Calculated properties

Crystal  Symmetry  System  Method  Remark  Result
Pm-3m FeCo(110) on Fm-3m LiBr(100)  -  -  r²SCAN+rVV10 with HSE06 band edges  this method failed a lab check: a barrier's change between two metals on one substrate  Φ_Bn 2.52 eV; Φ_Bp 3.61 eV
Al (111)/GaSb (110)  -  -  r²SCAN+rVV10  -  shortest distance across the interface 2.57 Å; potential step due to the interface dipole -0.228 eV
Fm-3m CsF(100) on Pm-3m CsPbF3(100)  -  -  r²SCAN+rVV10  -  ideal work of separation (W_sep) 0.288 J/m2; shortest distance across the interface 2.91 Å; potential step due to the interface dipole -0.347 eV
LiF (100)/SiGe (110)  -  -  r²SCAN+rVV10  -  ideal work of separation (W_sep) 0.196 J/m2; shortest distance across the interface 3.08 Å; potential step due to the interface dipole -0.257 eV
GaAs (110)/SiO2 (100) (P41212)  -  -  r²SCAN+rVV10  -  shortest distance across the interface 1.83 Å
P-6m2 GaSe(0001) on Fm-3m CaF2(111)  -  -  r²SCAN+rVV10  -  ideal work of separation (W_sep) 0.322 J/m2; shortest distance across the interface 3.34 Å; potential step due to the interface dipole -0.272 eV
KBr (100)/SrBi2O4 (100)  -  -  r²SCAN+rVV10  -  ideal work of separation (W_sep) 0.208 J/m2; shortest distance across the interface 3.10 Å; potential step due to the interface dipole -0.0493 eV
VIr3 (100)/TaIr3 (100), lattice match 3  -  -  r²SCAN+rVV10  -  ideal work of separation (W_sep) 7.81 J/m2; shortest distance across the interface 2.68 Å; contact potential V_c 0.119 eV
MgO (100) covered by CoSi2 (110)  -  -  r²SCAN+rVV10 with HSE06 band edges  this method failed a lab check: a barrier's change between two metals on one substrate  Φ_Bn 3.86 eV; Φ_Bp 2.84 eV
orthorhombic InAlN2  Pna21  (120) face  r2SCAN  -  E_surf 1.87 J/m2
In0.6875Ga0.3125As0.8125P0.1875–In0.4375Al0.5625As0.5625P0.4375 heterointerface on InP(001)  -  -  HSE06 + spin-orbit coupling  -  VBM of In0.6875Ga0.3125As0.8125P0.1875 relative to In0.4375Al0.5625As0.5625P0.4375 0.352 eV; theoretical bandgap of In0.6875Ga0.3125As0.8125P0.1875 0.660 eV
Ti8VReOs2B12  Pmmm  -  PBEsol  -  volume 9.8 Å3/atom
P-3m1 MgCl2(0001) on P42/mnm NiF2(100)  -  -  r²SCAN+rVV10 with HSE06 band edges  -  VBM of MgCl2 relative to NiF2 0.289 eV; CBM of MgCl2 relative to NiF2 1.30 eV
RbAlF4 (100) grown on RbNdO2 (0001)  -  -  r²SCAN+rVV10 with HSE06 band edges  4f levels left out  VBM of RbAlF4 relative to RbNdO2 -5.29 eV; CBM of RbAlF4 relative to RbNdO2 -0.418 eV
Sr2Ge (001) grown on HfS2 (0001)  -  -  r²SCAN+rVV10 with HSE06 band edges  -  VBM of Sr2Ge relative to HfS2 1.46 eV; CBM of Sr2Ge relative to HfS2 0.394 eV
tetragonal NdMnAsO  P4/nmm  -  r2SCAN  -  E_form -2.13 eV per atom